Calculated properties

otherwise clean Si(001)-2×1, with one C atom in the nearest like top site that isn't bonded to the site, reaction SiH2Cl* → SiH2* + Cl* (decomposition of an adsorbed fragment; the group's Cl moves to a surface Si atom that is three or more bonds from its site, and its Si atom bonds to a surface Si atom that is two bonds from its site) at the two atoms of one dimer (Si-SiH2Cl and Si-Cl), 2.36 nm² cell | HSE06-D3(BJ)//r²SCAN+rVV10 (remark: not checked against measurements) | best-site reaction energy to the product, among the sites sampled: -0.79 eV